DFT results

tetragonal NH4K5Zn4Sn5S17 [I-4m2]; r²SCAN+rVV10; avg. Bader charge (K) 0.84 e; avg. Bader charge (Zn) 0.93 e; avg. Bader charge (Sn) 1.60 e; avg. Bader charge (N) -1.11 e; avg. Bader charge (H) 0.50 e; avg. Bader charge (S) -0.99 e
monoclinic CdBiTlSe3 [P21/m]; r²SCAN+rVV10; avg. Bader charge (Tl) 0.59 e; avg. Bader charge (Bi) 1.13 e; avg. Bader charge (Cd) 0.71 e; avg. Bader charge (Se) -0.81 e
orthorhombic Al5Rh6Mg [Immm]; DFT (r2SCAN); avg. Bader charge (Mg) 1.61 e; avg. Bader charge (Rh) -1.97 e; avg. Bader charge (Al) 2.04 e
monoclinic RhCoFe4 [C2/m]; DFT (r2SCAN); avg. Bader charge (Fe) 0.24 e; avg. Bader charge (Co) -0.18 e; avg. Bader charge (Rh) -0.77 e
hexagonal TiZrCSe [P-6m2]; DFT (r2SCAN); avg. Bader charge (Zr) 1.75 e; avg. Bader charge (Ti) 1.62 e; avg. Bader charge (C) -2.13 e; avg. Bader charge (Se) -1.24 e
tetragonal Mg3CaBa2 [P4/mmm]; DFT (r2SCAN); avg. Bader charge (Ba) 0.89 e; avg. Bader charge (Ca) 1.19 e; avg. Bader charge (Mg) -0.99 e
monoclinic Sn3PbS6 [P21/m]; r²SCAN+rVV10; avg. Bader charge (Pb) 1.07 e; avg. Bader charge (Sn) 1.47 e; avg. Bader charge (S) -0.91 e
orthorhombic NiErGe2 [Immm]; DFT (r2SCAN); avg. Bader charge (Er) 1.61 e; avg. Bader charge (Ni) -0.57 e; avg. Bader charge (Ge) -0.52 e
tetragonal EuLi2SiSe4 [I-42m]; DFT (r2SCAN); avg. Bader charge (Li) 0.89 e; avg. Bader charge (Eu) 1.49 e; avg. Bader charge (Si) 2.27 e; avg. Bader charge (Se) -1.38 e
rhombohedral CsRuS2O8 [R-3]; DFT (r2SCAN); avg. Bader charge (Cs) 0.93 e; avg. Bader charge (Ru) 1.73 e; avg. Bader charge (S) 4.06 e; avg. Bader charge (O) -1.35 e
trigonal Ga2In2MgSr [P-3m1]; DFT (r2SCAN); avg. Bader charge (Sr) 1.34 e; avg. Bader charge (Mg) 1.43 e; avg. Bader charge (In) -0.62 e; avg. Bader charge (Ga) -0.77 e
trigonal ordered PtSb0.5As0.5 [P3m1]; DFT (r2SCAN); avg. Bader charge (Pt) -0.49 e; avg. Bader charge (Sb) 0.76 e; avg. Bader charge (As) 0.22 e
tetragonal Al6VNb [P4/mmm]; DFT (r2SCAN); avg. Bader charge (Nb) -0.64 e; avg. Bader charge (V) -0.03 e; avg. Bader charge (Al) 0.11 e
Cs2KCuCl6 [Fm-3m]; r²SCAN+rVV10; avg. Bader charge (Cs) 0.88 e; avg. Bader charge (K) 0.84 e; avg. Bader charge (Cu) 1.18 e; avg. Bader charge (Cl) -0.63 e
K2Tl3GaI6 [C2/m]; r²SCAN+rVV10; avg. Bader charge (K) 0.82 e; avg. Bader charge (Tl) 0.59 e; avg. Bader charge (Ga) 0.58 e; avg. Bader charge (I) -0.66 e
monoclinic LaCsGe2O6 [C2/c]; DFT (r2SCAN); avg. Bader charge (Cs) 0.87 e; avg. Bader charge (La) 2.22 e; avg. Bader charge (Ge) 2.46 e; avg. Bader charge (O) -1.34 e
trigonal ScBaLiBr6 [P-31c]; r²SCAN+rVV10; avg. Bader charge (Li) 0.91 e; avg. Bader charge (Ba) 1.60 e; avg. Bader charge (Sc) 1.94 e; avg. Bader charge (Br) -0.74 e
V5W2Fe [I4/mmm]; DFT (r2SCAN); avg. Bader charge (V) 0.56 e; avg. Bader charge (W) -0.90 e; avg. Bader charge (Fe) -0.99 e
hexagonal V [P63/mmc]; DFT (r2SCAN); avg. Bader charge (V) 0.00 e
orthorhombic CoScSi2 [Immm]; DFT (r2SCAN); avg. Bader charge (Sc) 1.58 e; avg. Bader charge (Co) -1.19 e; avg. Bader charge (Si) -0.19 e
orthorhombic Pd2Y2Ge3 [Cmcm]; DFT (r2SCAN); avg. Bader charge (Y) 1.69 e; avg. Bader charge (Pd) -0.67 e; avg. Bader charge (Ge) -0.68 e
C30H46 [P-1]; r²SCAN+rVV10; avg. Bader charge (C) 0.01 e; avg. Bader charge (H) -0.01 e
SrSn [Pnma]; DFT (r2SCAN); avg. Bader charge (Sr) 1.33 e; avg. Bader charge (Sn) -1.33 e
monoclinic UNa3F7 [Cm]; r²SCAN+U; avg. Bader charge (Na) 0.91 e; avg. Bader charge (U) 2.86 e; avg. Bader charge (F) -0.80 e
triclinic HgSrCl6 [P-1]; r²SCAN+rVV10; avg. Bader charge (Sr) 1.63 e; avg. Bader charge (Hg) 0.93 e; avg. Bader charge (Cl) -0.43 e
triclinic MnAg2KCl6 [P1]; r²SCAN+U+rVV10; avg. Bader charge (K) 0.86 e; avg. Bader charge (Ag) 0.74 e; avg. Bader charge (Mn) 1.47 e; avg. Bader charge (Cl) -0.64 e
ZrSi2-type HfGe2; DFT (r2SCAN); avg. Bader charge (Hf) 1.52 e; avg. Bader charge (Ge) -0.76 e
orthorhombic V2TaMnO8 [Cmmm]; r²SCAN+U; avg. Bader charge (Mn) 1.88 e; avg. Bader charge (Ta) 3.07 e; avg. Bader charge (V) 2.25 e; avg. Bader charge (O) -1.18 e
rhombohedral RhS2H [R3m]; r²SCAN+rVV10; avg. Bader charge (Rh) 0.62 e; avg. Bader charge (H) 0.15 e; avg. Bader charge (S) -0.39 e
triclinic C18H16N2O [P-1]; r²SCAN+rVV10; avg. Bader charge (C) 0.16 e; avg. Bader charge (H) 0.06 e; avg. Bader charge (O) -1.19 e; avg. Bader charge (N) -1.30 e
trigonal SnNaCsBr6 [P312]; r²SCAN+rVV10; avg. Bader charge (Cs) 0.88 e; avg. Bader charge (Na) 0.87 e; avg. Bader charge (Sn) 1.82 e; avg. Bader charge (Br) -0.60 e
rhombohedral Rh9WTi2 [R3m]; DFT (r2SCAN); avg. Bader charge (Ti) 1.55 e; avg. Bader charge (W) 1.07 e; avg. Bader charge (Rh) -0.46 e